Crystal & Space group & System & Theory & Remark & Isotropic hyperfine coupling constant of ⁵⁹Co [MHz] & Axial part (A∥ − A_iso)/2 of the ⁵⁹Co hyperfine coupling [MHz] \\
\hline
zinc-blende SiGe & F-43m & Co on Si's site, an ordered alloy, charge 0, spin 1/2, about C3v symmetry, nucleus: Co with 4 Ge at 2.35 to 2.40 Å, part of the defect and with the most spin & r2SCAN on HSE06 geometries & transition-metal guests' couplings missed their lab check; may be spin-contaminated; the orbital term is left out, and may be large; in a test radical the isotropic part was over 25% off the all-electron value & -45.6 & 57.3 \\